DFT results

coincidence interface of Rh(111) with two sheets of graphene, 13:16 coincidence cell, 13.9° rotation, graphene strained -1.6% and -1.6% | RPBE+D4 (remark: not checked against measurements; an idealized interface; its dispersion energy is unsure) | work of cleaving inside the Rh, leaving its interfacial layer attached 6.33 J/m²
coincidence interface of Rh(111) with Ta-terminated WC-type TaN(0001), 16:13 coincidence cell, rotation angle 13.9°, TaN strained by 1.5% and 1.5% | GGA-PBEsol (remark: not checked against measurements; an idealized interface) | work of cleaving inside the Rh, leaving its interfacial layer attached 3.85 J/m²